Computed values

When BaScAgS$_2$Se [#63] is calculated with r2SCAN+rVV10, the E$_{form}$ is -1.76 eV per atom. When Sc$_3$Ni$_3$Li$_2$ZnAl$_3$ [#44] is calculated with r2SCAN+rVV10, the E$_{form}$ is -0.47 eV per atom.